Calculated properties

With DLPNO-CCSD(T)/CBS//B3LYP-D4 plus ωB97M-V/SMD solvation with no outer waters, we obtain for the reaction [Pb(C$_{2}$H$_{3}$N$_{3}$)(H$_{2}$O)$_{5}$]²⁺ + C$_{2}$H$_{3}$N$_{3}$ ⇌ [Pb(C$_{2}$H$_{3}$N$_{3}$)$_{2}$(H$_{2}$O)$_{3}$]²⁺ + 2 H$_{2}$O in aqueous solution (ligand, in any protonation state: 1,2,4-triazole) (remark: the same calculation in ωB97M-V/SMD missed its lab check; the method's mean absolute error on like measurements is 9.5 log units) a log10 of the binding constant at 25 °C of -0.1.

Calculations on the reaction of [Mn(C$_{3}$H$_{4}$N$_{2}$)(H$_{2}$O)$_{5}$]²⁺ with C$_{3}$H$_{4}$N$_{2}$ in water to give [Mn(C$_{3}$H$_{4}$N$_{2}$)$_{2}$(H$_{2}$O)$_{5}$]²⁺ (ligand, in any protonation state: pyrazole) with ωB97M-V/SMD//B3LYP-D4 with no outer waters (remark: this method missed its lab check; the method's mean absolute error on like measurements is 9.3 log units) yield a log10 of the binding constant at 25 °C of -3.0 and a standard Gibbs energy of reaction at 25 °C of 17.1 kJ/mol.

With ωB97M-V/SMD//B3LYP-D4 with 12 explicit outer waters, we obtain for the aqueous equilibrium [Pt(C3H4N2)(H2O)3]²⁺ + C3H4N2 ⇌ [Pt(C3H4N2)2(H2O)2]²⁺ + H2O (ligand, in any protonation state: imidazole) (remark: this method missed its lab check; the method's mean absolute error on like measurements is 2.5 log units) a log10 of the binding constant at 25 °C of 13.9 and a standard Gibbs energy of reaction at 25 °C of -79.5 kJ/mol.

With PBE0-D3(BJ)/SMD//B3LYP-D4 with 12 explicit outer waters, we obtain for the complexation equilibrium [Sn(C$_{2}$O$_{4}$)(H$_{2}$O)$_{2}$](aq) + C$_{2}$O$_{4}$²⁻(aq) ⇌ [Sn(C$_{2}$O$_{4}$)$_{2}$]²⁻(aq) + 2 H$_{2}$O (ligand, in any protonation state: oxalate) (remark: the same calculation in ωB97M-V/SMD missed its lab check; the method's mean absolute error on like measurements is 3.3 log units) a log10 of the binding constant at 25 °C of 7.9.

Calculations on the aqueous equilibrium [Pb(SO4)(H2O)3] + SO4²⁻ + H2O ⇌ [Pb(SO4)2(H2O)4]²⁻ (ligand, in any protonation state: sulfate) with r²SCAN-D4/SMD//B3LYP-D4 with 12 explicit outer waters (remark: the same calculation in ωB97M-V/SMD missed its lab check; the method's mean absolute error on like measurements is 2.9 log units) yield a log10 of the binding constant at 25 °C of 2.5.

Calculations on the reaction [Zn(H$_{2}$O)$_{6}$]²⁺ + C$_{4}$H$_{13}$N$_{3}$ ⇌ [Zn(C$_{4}$H$_{13}$N$_{3}$)(H$_{2}$O)$_{3}$]²⁺ + 3 H$_{2}$O in aqueous solution (ligand, in any protonation state: diethylenetriamine) with ωB97M-V/C-PCM//B3LYP-D4 with no outer waters (remark: the same calculation in ωB97M-V/SMD missed its lab check) yield a log10 of the binding constant at 25 °C of 20.3.

With LC-ωPBE-D3(BJ)/SMD//B3LYP-D4 with no outer waters, we obtain for the complexation equilibrium [Pb(C$_{3}$H$_{2}$O$_{4}$)(H$_{2}$O)$_{3}$](aq) + C$_{3}$H$_{2}$O$_{4}$²⁻(aq) ⇌ [Pb(C$_{3}$H$_{2}$O$_{4}$)$_{2}$(H$_{2}$O)]²⁻(aq) + 2 H$_{2}$O (ligand, in any protonation state: malonate) (remark: the same calculation in ωB97M-V/SMD missed its lab check; the method's mean absolute error on like measurements is 10.4 log units) a log10 of the binding constant at 25 °C of 8.2.

With PBE0-D3(BJ)/SMD//B3LYP-D4 with 12 explicit outer waters, we obtain for ligand exchange in water ([Pb(H$_{2}$PO$_{4}$)(H$_{2}$O)$_{4}$]⁺ + H$_{2}$PO$_{4}$⁻ ⇄ [Pb(H$_{2}$PO$_{4}$)$_{2}$(H$_{2}$O)$_{3}$] + H$_{2}$O) (ligand, in any protonation state: phosphate) (remark: the same calculation in ωB97M-V/SMD missed its lab check; the method's mean absolute error on like measurements is 3.3 log units) a log10 of the binding constant at 25 °C of 2.7.

With LC-ωPBE-D3(BJ)/SMD//B3LYP-D4 with no outer waters, we obtain for the conversion of [Sr(H$_{2}$O)$_{9}$]²⁺ to dissolved [Sr(C$_{4}$H$_{4}$O$_{6}$)(H$_{2}$O)$_{6}$] in water with uptake of one C$_{4}$H$_{4}$O$_{6}$²⁻ and loss of 3 H$_{2}$O (ligand, in any protonation state: L-tartrate) (remark: the same calculation in ωB97M-V/SMD missed its lab check; the method's mean absolute error on like measurements is 10.4 log units) a log10 of the binding constant at 25 °C of 5.4.

With r²SCAN-D4/SMD//B3LYP-D4 with 12 explicit outer waters, we obtain for the reaction of [Zn(H$_{2}$O)$_{6}$]²⁺ with C$_{5}$H$_{10}$NO$_{2}$S⁻ in water to give [Zn(C$_{5}$H$_{10}$NO$_{2}$S)(H$_{2}$O)$_{3}$]⁺ and 3 H$_{2}$O (ligand, in any protonation state: L-methioninate) (remark: the same calculation in ωB97M-V/SMD missed its lab check; the method's mean absolute error on like measurements is 2.9 log units) a log10 of the binding constant at 25 °C of 7.0.

Calculations on the complexation equilibrium [Mn(C$_{3}$H$_{2}$O$_{4}$)(H$_{2}$O)$_{4}$](aq) + C$_{3}$H$_{2}$O$_{4}$²⁻(aq) ⇌ [Mn(C$_{3}$H$_{2}$O$_{4}$)$_{2}$(H$_{2}$O)$_{2}$]²⁻(aq) + 2 H$_{2}$O (ligand, in any protonation state: malonate) with LC-ωPBE-D3(BJ)/SMD//B3LYP-D4 with no outer waters (remark: the same calculation in ωB97M-V/SMD missed its lab check; the method's mean absolute error on like measurements is 10.4 log units) yield a log10 of the binding constant at 25 °C of 9.4.

With r²SCAN-D4/SMD//B3LYP-D4 with 12 explicit outer waters, we obtain for the aqueous equilibrium [In(H2O)6]³⁺ + CN⁻ ⇌ [In(CN)(H2O)5]²⁺ + H2O (ligand, in any protonation state: cyanide) (remark: the same calculation in ωB97M-V/SMD missed its lab check; the method's mean absolute error on like measurements is 2.9 log units) a log10 of the binding constant at 25 °C of 8.3.

Calculations on the aqueous equilibrium [Bi(C2H5NO2)(OH)(H2O)3]²⁺ + C2H4NO2⁻ ⇌ [Bi(C2H4NO2)2(H2O)4]⁺ (ligand, in any protonation state: glycinate) with PBE0-D3(BJ)/SMD//B3LYP-D4 with 12 explicit outer waters (remark: the same calculation in ωB97M-V/SMD missed its lab check; the method's mean absolute error on like measurements is 3.3 log units) yield a log10 of the binding constant at 25 °C of 7.7.

Calculations on the aqueous equilibrium [Hg(H2O)6]²⁺ + Br⁻ ⇌ [HgBr(H2O)5]⁺ + H2O with PBE0-D3(BJ)/SMD//B3LYP-D4 with 12 explicit outer waters (remark: the same calculation in ωB97M-V/SMD missed its lab check; the method's mean absolute error on like measurements is 3.3 log units) yield a log10 of the binding constant at 25 °C of 8.7.

With LC-ωPBE-D3(BJ)/SMD//B3LYP-D4 with no outer waters, we obtain for the reaction [Bi(C$_{2}$O$_{4}$)(H$_{2}$O)$_{6}$]⁺ + C$_{2}$O$_{4}$²⁻ ⇌ [Bi(C$_{2}$O$_{4}$)$_{2}$(H$_{2}$O)$_{3}$]⁻ + 3 H$_{2}$O in aqueous solution (ligand, in any protonation state: oxalate) (remark: the same calculation in ωB97M-V/SMD missed its lab check; the method's mean absolute error on like measurements is 10.4 log units) a log10 of the binding constant at 25 °C of 16.6.

With ωB97M-V/SMD//B3LYP-D4 with 12 explicit outer waters, we obtain for the aqueous equilibrium [Ce(H2O)8]³⁺ + CH3O3S⁻ ⇌ [Ce(CH3O3S)(H2O)8]²⁺ (ligand, in any protonation state: methanesulfonate) (remark: this method missed its lab check; the method's mean absolute error on like measurements is 2.5 log units) a log10 of the binding constant at 25 °C of 3.8 and a standard Gibbs energy of reaction at 25 °C of -21.7 kJ/mol.

With PBE0-D3(BJ)/SMD//B3LYP-D4 with no outer waters, we obtain for the reaction [Ce(C$_{2}$O$_{4}$)(H$_{2}$O)$_{7}$]⁺ + C$_{2}$O$_{4}$²⁻ ⇌ [Ce(C$_{2}$O$_{4}$)$_{2}$(H$_{2}$O)$_{4}$]⁻ + 3 H$_{2}$O in aqueous solution (ligand, in any protonation state: oxalate) (remark: the same calculation in ωB97M-V/SMD missed its lab check; the method's mean absolute error on like measurements is 10.0 log units) a log10 of the binding constant at 25 °C of 11.3.

Calculations on [Al(H$_{2}$O)$_{6}$]3+ + C$_{2}$H$_{4}$NO$_{2}$- = [Al(C$_{2}$H$_{4}$NO$_{2}$)(H$_{2}$O)$_{4}$]2+ + 2 H$_{2}$O (aqueous) (ligand, in any protonation state: glycinate) with r²SCAN-D4/SMD//B3LYP-D4 with 12 explicit outer waters (remark: the same calculation in ωB97M-V/SMD missed its lab check; the method's mean absolute error on like measurements is 2.9 log units) yield a log10 of the binding constant at 25 °C of 7.5.

Calculations on the reaction [Zn(H$_{2}$O)$_{6}$]²⁺ + C$_{6}$H$_{18}$N$_{4}$ ⇌ [Zn(C$_{6}$H$_{18}$N$_{4}$)(H$_{2}$O)$_{2}$]²⁺ + 4 H$_{2}$O in aqueous solution (ligand, in any protonation state: triethylenetetramine) with ωB97M-V/C-PCM//B3LYP-D4 with no outer waters (remark: the same calculation in ωB97M-V/SMD missed its lab check) yield a log10 of the binding constant at 25 °C of 29.3.

Calculations on the aqueous equilibrium [Pt(H2O)4]²⁺ + I⁻ ⇌ [PtI(H2O)3]⁺ + H2O with r²SCAN-D4/SMD//B3LYP-D4 with 12 explicit outer waters (remark: the same calculation in ωB97M-V/SMD missed its lab check; the method's mean absolute error on like measurements is 2.9 log units) yield a log10 of the binding constant at 25 °C of 7.7.

With ωB97M-V/SMD//B3LYP-D4 with 12 explicit outer waters, we obtain for the aqueous equilibrium [Rh(NH3)3(H2O)3]³⁺ + NH3 ⇌ [Rh(NH3)4(H2O)2]³⁺ + H2O (remark: this method missed its lab check; the method's mean absolute error on like measurements is 2.5 log units) a log10 of the binding constant at 25 °C of 10.2 and a standard Gibbs energy of reaction at 25 °C of -58.0 kJ/mol.